Calculated properties

| compound | symmetry | system | theory | change in distance of the outermost Ca atoms from the slab midplane on relaxation [Å] |
|---|---|---|---|---|
| Zn2PdCa2 (001) | Immm, #71 | outermost layer Ca, subsurface PdZn2 | r2SCAN meta-GGA | -0.16 |